Calculated properties

gaseous AlF2I; RPBE//r2SCAN+rVV10 (remark: only r2SCAN+rVV10 has a lab check's verdict); ΔE_dimerization per dimer (negative if bound) -1.44 eV